Computed values

Formula & Space group & Method & Result \\
\hline
Ni7Si2Sb & I4/mmm & r2SCAN & computed band gap with spin-orbit coupling 0.00 eV \\
La$_6$GeSb$_2$S$_3$ & C2/m & r²SCAN+rVV10 & quadrupole coupling size (Sb) 26.8 MHz; highest NQR line (Sb) 7.50 MHz \\
CuAg$_4$Ga$_2$ & Cmmm & r2SCAN & reflectance (450 nm) 69 %; reflectance (550 nm) 72 %; reflectance (633 nm) 72 %; reflectance (650 nm) 72 % \\
Ag2HgSnTe2S2 & C2 & HSE06 & computed least direct gap 0.65 eV; computed band gap with spin-orbit coupling 0.55 eV; computed least direct gap with spin-orbit coupling 0.56 eV \\
Fr4Sb2Se5 & Cm & r²SCAN+rVV10 & mean Bader basin volume (Fr) 44.5 Å³; mean Bader basin volume (Sb) 36.2 Å³; mean Bader basin volume (Se) 43.1 Å³ \\
PdPtZn$_4$ & C2/m & r2SCAN & volume 14.0 Å³ per atom \\
Cs$_4$Ag$_3$CuF$_{12}$ & Im$\bar{3}$m & r2SCAN & net moment 0.00 μB per atom \\
double perovskite Cs$_2$BiCuBr$_6$ & - & r²SCAN+rVV10 & highest NQR line (Br) 109 MHz \\
C8H6AgF6N4P & Fdd2 & r2SCAN & r2SCAN gap without the coupling 2.58 eV \\
KNaAl2Br8 & R-3 & r²SCAN+rVV10 & electrons per atom (filled shells, K 3p) 6.0; band centre from the valence band top (filled shells, K 3p) -12.24 eV; electrons per atom (filled shells, Al 3p) 1.6; electrons per atom (filled shells, Br 4p) 5.5; band centre from the valence band top (filled shells, Br 4p) -1.25 eV \\
Y$_6$Ag$_2$N & P2$_1$/c & r2SCAN & elastic constant (C44) 40.7 GPa; elastic constant (C55) 32.0 GPa; elastic constant (C66) 21.9 GPa; elastic constant (C15) -0.1 GPa; elastic constant (C25) -0.5 GPa; elastic constant (C35) -0.3 GPa \\
ZrAgAl & Pnma & r2SCAN & interband ε2 (0.5 eV) 60; interband ε2 (0.75 eV) 55; interband ε2 (1 eV) 45; interband ε2 (1.25 eV) 39; interband ε2 (1.5 eV) 27; interband ε2 (2 eV) 18 \\